InAl4AsSb4 (space group Imm2) was studied in PET-OMat-S (machine-learned potential), where its volume per atom equals 30.0 Å³ per atom.
Within r2SCAN, a (11-20)-oriented surface of PdAg (space group P-6m2) (7.0 Å film) is found to have an electron work function of 4.30 eV.
Within r2SCAN, GaAl2B2N5 (space group Imm2) is found to have an average electron effective mass of 0.42 m_0.
Na2MnBr2Cl2 (space group Pmm2) was studied in HSE06, where its elastic Debye temperature θD equals 206.8 K.
A (11-20)-oriented film of SrHgO2 (about 12 Å thick, with Mg for the outermost Hg) was studied in r2SCAN, where its IP equals 4.54 eV.
ordered SnSe0.25S0.75Te (space group Cm) was studied in vdW-DF3-opt2 (remark: doubtful: it includes the strain energy of another functional's geometry), where its energy of mixing ΔE_mix (reference states: SnSTe and SnSeTe, both in space group P21/m) equals 0.468 meV per atom.
Zn substituting for Fe in FeIr4 (space group C2/m) (1 in 6) was studied in r2SCAN, where its near-Fermi-level density of states (DOS, window half-width ≈ 0.4 eV) equals 0.759 states/eV per atom, its spin polarisation of the electronic states near the Fermi level equals 1.12 %, its total magnetization of the cell equals 3.42 μB and its largest single-site spin moment (m_max) equals 3.230 μB.
A (110)-oriented surface of TiAu2Al (space group P4/mmm) (4.3 Å film) was studied in r2SCAN, where its largest single-site spin moment (m_max) equals 1.033 μB.
Within vdW-DF, a neutral In monovacancy (9-fold site) in Y3AgIn5 (space group P31m) (27-atom cell) is found to have a near-Fermi-level density of states (DOS, window half-width ≈ 0.4 eV) of 0.488 states/eV per atom.
A Ge-for-Sb substitution (site 3 of 4) in In3GaAl2Sb6 (space group Pmm2) (1 in 24) was studied in r2SCAN, where its a-axis lattice constant equals 4.451 Å, its lattice parameter b equals 13.43 Å, its c lattice constant equals 6.377 Å, its mean distance between the dopant and its 4 nearest neighbours equals 2.557 Å and its atomic volume change ΔΩ/Ω0 equals -0.944 %.
A Ba-for-K substitution (9-fold site) in K2HZnSbS4 (space group P-1) (1 in 8) was studied in PBEsol+D3 (remark: doubtful: it includes the strain energy of another functional's geometry), where its ΔE_sub equals -0.99 eV.
A (100)-oriented surface of ZnAlNO (space group Pca21) (13.7 Å film) was studied in HSEsol, where its IP equals 6.25 eV.
A (110)-oriented surface of La4Ag3Cu (space group P4/mmm) (5.2 Å film) was studied in LDA, where its near-Fermi-level density of states (DOS, window half-width ≈ 0.2 eV) equals 1.590 states/eV per atom.
IrIn2O6 (space group P42/mnm) was studied in LDA, where its near-Fermi-level density of states (DOS, window half-width ≈ 0.4 eV) equals 0.481 states/eV per atom and its largest single-site spin moment (m_max) equals 0.000 μB.
Cd3Zn6Se3AsTe5 (space group Cm) (middle pair) was studied in SOGGA, where its calculated widest band gap in the vicinity of the Fermi level equals 0.409 eV and its calculated E_gap (HOMO-LUMO) equals 0.000 eV.
ordered Zr0.5Ti0.5Ag4 (space group C2/m) was studied in PBEsol (remark: doubtful: it relaxed to a cell whose proportions differ from the given one's by over 8%), where its near-Fermi-level density of states (DOS, window half-width ≈ 0.4 eV) equals 0.492 states/eV per atom, its VRH shear modulus G equals 39.23 GPa, its modulus of elasticity (Hill average) equals 106.4 GPa, its highest phonon frequency at q = 0 for the cell used in the calculation equals 237.2 1/cm, its energy of mixing ΔE_mix (reference states: ZrAg4 and TiAg4, both in space group Immm) equals 1.266 meV per atom and its νH equals 0.356.
Within vdW-DF-cx, a Ge-for-Sb substitution in Zn3SbI3 (space group Pm) (1 in 4) is found to have a calculated widest band gap in the vicinity of the Fermi level of 0.972 eV and a calculated E_gap (HOMO-LUMO) of 0.000 eV.
Within r2SCAN, La6Sc3CoPt5 (space group C2/m) (far pair) is found to have a closest separation of the Co atom pair of 5.327 Å.
Zr3TaTe8 (space group R-3m) was studied in r²SCAN+D3(BJ), where its ΔHf equals -0.87 eV atom⁻¹.
Neutral Zn on the Au site in RhAu2Zn3 (space group P4/mmm) (24-atom cell) was studied in r2SCAN, where its near-Fermi-level density of states (DOS, window half-width ≈ 0.4 eV) equals 0.261 states/eV per atom.
Within PBEsol, Ca substituting for Sn in L12 Pd3Sn (space group Pm-3m) (1 in 8) is found to have a ΔE_sub of 0.28 eV.
A 2D slab of PbFAt (space group P4/nmm) (2 layers) was studied in HSE06, where its calculated energy band gap equals 2.47 eV.
A neutral Ir vacancy (13-fold site) in Ti5MnIr6 (space group Immm) (24-atom cell) was studied in BEEF-vdW, where its near-Fermi-level density of states (DOS, window half-width ≈ 0.4 eV) equals 0.679 states/eV per atom, its spin polarisation of the electronic states near the Fermi level equals -9.07 %, its total magnetization of the cell equals 2.366 μB and its largest single-site spin moment (m_max) equals 2.053 μB.
Within PBEsol, NbRhCo4 (space group F-43m) is found to have a near-Fermi-level density of states (DOS, window half-width ≈ 0.4 eV) of 1.339 states/eV per atom, a spin polarisation of the electronic states near the Fermi level of -52.17 % and a largest single-site spin moment (m_max) of 1.398 μB.